We ran ωB97M-V//PBE0-D3(BJ) on the gas-phase reaction CH2CHOH → C2H2 + H2O (remark: this method missed its lab check on main-group barriers) and found that its enthalpy of activation at 298 K for a single step is 323.8 kJ mol⁻¹.

We ran ωB97M-V//ωB97X-D3(BJ) on the gas-phase silylation SiH2Cl2 + Si2H6 → SiH3SiH2Cl + SiH3Cl (remark: not checked against measurements) and found that its H(TS) − H(separated reactants) at 298 K on the singlet (S = 0) surface is 226.9 kJ mol⁻¹.

When the gas-phase reaction Ti(NHtBu)(NMe2)3 → Ti(NH2)(NMe2)3 + Me2C=CH2 is calculated with CCSD(T)//PBE0-D3(BJ) (remark: not checked against measurements), the ΔH‡ (298 K), one step is 284.9 kJ mol⁻¹.

When the gas-phase reaction BCl2(OMe) → BHCl2 + HCHO is calculated with CCSD(T)//PBE0-D3(BJ) (remark: not checked against measurements), the ΔH‡ (298 K), one step is 281.9 kJ mol⁻¹.